Calculated properties

Q: What does DFT (r2SCAN) give for Pd(HF2)F4 (space group C2/m)?
A: The largest site-resolved magnetic moment is 0.35 μ_B, the magnetisation μ0M is 0.00 T and the energy of the lowest non-ferromagnetic order relative to the ferromagnetic state is -5 meV per magnetic atom.

Q: What does hybrid DFT (HSE06) give for TaNbW2S8 (space group Pmm2)?
A: The largest site-resolved magnetic moment is 0.16 μ_B and the magnetisation μ0M is 0.00 T.

Q: What does DFT (r2SCAN) give for SrNi2F6 (space group P-31m) (remark: the magnetic order is undecided)?
A: The largest site-resolved magnetic moment is 1.72 μ_B, the magnetisation μ0M is 0.37 T and the energy of the lowest non-ferromagnetic order relative to the ferromagnetic state is 0.0 meV per magnetic atom.

Task: estimate the r2SCAN+U result for ScCrO4 (space group Cmmm).
Answer: largest site-resolved magnetic moment 1.12 μ_B, magnetisation μ0M 0.18 T, unsigned degree of spin polarisation at EF 100 % and energy of the lowest non-ferromagnetic order relative to the ferromagnetic state 5 meV per magnetic atom

Task: estimate the r2SCAN+U result for LiCrP2O7 (space group C2).
Answer: largest site-resolved magnetic moment 2.43 μ_B, magnetisation μ0M 0.00 T and energy of the lowest non-ferromagnetic order relative to the ferromagnetic state -1 meV per magnetic atom

Q: What does r2SCAN+U give for Hg2Mn3O8 (space group C2/m)?
A: The largest site-resolved magnetic moment is 2.68 μ_B, the magnetisation μ0M is 0.00 T and the energy of the lowest non-ferromagnetic order relative to the ferromagnetic state is -1 meV per magnetic atom.

Task: estimate the DFT (r2SCAN) result for Mn2Fe3Al4 (space group I4/mmm).
Answer: largest site-resolved magnetic moment 2.91 μ_B, magnetisation μ0M 0.00 T, unsigned degree of spin polarisation at EF 0.00 % and energy of the lowest non-ferromagnetic order relative to the ferromagnetic state -92 meV per magnetic atom

Q: What does DFT (r2SCAN) give for Ca3BiO6 (space group R-3)?
A: The largest site-resolved magnetic moment is 0.17 μ_B, the magnetisation μ0M is 0.08 T, the unsigned degree of spin polarisation at EF is 100 % and the energy of the lowest non-ferromagnetic order relative to the ferromagnetic state is 11 meV per magnetic atom.

Q: What does r2SCAN+U give for Y3VO6 (space group R-3) (remark: the magnetic order is undecided)?
A: The largest site-resolved magnetic moment is 1.59 μ_B, the magnetisation μ0M is 0.17 T and the energy of the lowest non-ferromagnetic order relative to the ferromagnetic state is 0.0 meV per magnetic atom.

Q: What does DFT (r2SCAN) give for Sr2ZnIrO6 (space group I4/m)?
A: The largest site-resolved magnetic moment is 1.15 μ_B, the magnetisation μ0M is 0.00 T and the energy of the lowest non-ferromagnetic order relative to the ferromagnetic state is -50 meV per magnetic atom.

Q: What does DFT (r2SCAN) give for YMn8Fe4 (space group Cm)?
A: The largest site-resolved magnetic moment is 3.58 μ_B, the magnetisation μ0M is 0.09 T, the unsigned degree of spin polarisation at EF is 11 % and the energy of the lowest non-ferromagnetic order relative to the ferromagnetic state is -165 meV per magnetic atom.

Q: What does DFT (r2SCAN) give for V2SnC MAX phase (remark: the magnetic order is undecided)?
A: The largest site-resolved magnetic moment is 0.31 μ_B, the magnetisation μ0M is 0.00 T, the unsigned degree of spin polarisation at EF is 0.00 % and the energy of the lowest non-ferromagnetic order relative to the ferromagnetic state is -1 meV per magnetic atom.

Q: What does DFT (r2SCAN) give for Fe5Sn2B (space group I4/mcm)?
A: The largest site-resolved magnetic moment is 2.59 μ_B, the magnetisation μ0M is 1.32 T, the unsigned degree of spin polarisation at EF is 46 % and the energy of the lowest non-ferromagnetic order relative to the ferromagnetic state is 15 meV per magnetic atom.

Task: estimate the DFT (PBEsol) result for Hf2CoIn (space group P4/mmm) (remark: the magnetic order is undecided).
Answer: largest site-resolved magnetic moment 0.74 μ_B, magnetisation μ0M 0.13 T, unsigned degree of spin polarisation at EF 10 % and energy of the lowest non-ferromagnetic order relative to the ferromagnetic state 1 meV per magnetic atom

Q: What does DFT (r2SCAN) give for thiospinel MgCr2S4?
A: The largest site-resolved magnetic moment is 2.80 μ_B, the magnetisation μ0M is 0.53 T and the energy of the lowest non-ferromagnetic order relative to the ferromagnetic state is 8 meV per magnetic atom.

Q: What does r2SCAN+U give for La2NiZrO6 (space group P2_1/c)?
A: The largest site-resolved magnetic moment is 1.71 μ_B, the magnetisation μ0M is 0.00 T and the energy of the lowest non-ferromagnetic order relative to the ferromagnetic state is -4 meV per magnetic atom.

Q: What does DFT (r2SCAN) give for NiBe2 (space group I4/mmm)?
A: The largest site-resolved magnetic moment is 0.36 μ_B, the magnetisation μ0M is 0.16 T, the unsigned degree of spin polarisation at EF is 14 % and the energy of the lowest non-ferromagnetic order relative to the ferromagnetic state is 5 meV per magnetic atom.

Q: What does DFT (r2SCAN) give for TbDy2Pd (space group Pnma) (remark: 4f moments left out)?
A: The largest site-resolved magnetic moment is 0.05 μ_B, the magnetisation μ0M is 0.06 T, the unsigned degree of spin polarisation at EF is 6 % and the energy of the lowest non-ferromagnetic order relative to the ferromagnetic state is 6 meV per magnetic atom.

Q: What does DFT (r2SCAN) give for CaFeF5 (space group P21/c)?
A: The largest site-resolved magnetic moment is 3.96 μ_B, the magnetisation μ0M is 0.00 T and the energy of the lowest non-ferromagnetic order relative to the ferromagnetic state is -51 meV per magnetic atom.

Task: estimate the DFT (r2SCAN) result for Hf5TaFe6 (space group Cmmm).
Answer: largest site-resolved magnetic moment 1.20 μ_B, magnetisation μ0M 0.00 T, unsigned degree of spin polarisation at EF 0.00 % and energy of the lowest non-ferromagnetic order relative to the ferromagnetic state -39 meV per magnetic atom

Q: What does DFT (r2SCAN) give for TaMn2Pt9 (space group P4/mmm)?
A: The largest site-resolved magnetic moment is 4.15 μ_B, the magnetisation μ0M is 0.63 T, the unsigned degree of spin polarisation at EF is 21 % and the energy of the lowest non-ferromagnetic order relative to the ferromagnetic state is 5 meV per magnetic atom.

Task: estimate the r2SCAN+U result for Sr2Cu3O5 (space group Cmmm).
Answer: largest site-resolved magnetic moment 0.58 μ_B, magnetisation μ0M 0.00 T and energy of the lowest non-ferromagnetic order relative to the ferromagnetic state -148 meV per magnetic atom

Q: What does r2SCAN+U give for MgMnSiO4 (space group Pnma)?
A: The largest site-resolved magnetic moment is 4.24 μ_B, the magnetisation μ0M is 0.00 T and the energy of the lowest non-ferromagnetic order relative to the ferromagnetic state is -14 meV per magnetic atom.

Q: What does DFT (r2SCAN) give for L10 MnPd (space group P4/mmm)?
A: The largest site-resolved magnetic moment is 4.12 μ_B, the magnetisation μ0M is 0.00 T, the unsigned degree of spin polarisation at EF is 0.00 % and the energy of the lowest non-ferromagnetic order relative to the ferromagnetic state is -162 meV per magnetic atom.
Experimentally, MnPd (CuAuI type, P4/mmm) has an ordered moment of 4.4 μB (for Mn, 298 K, neutron diffraction).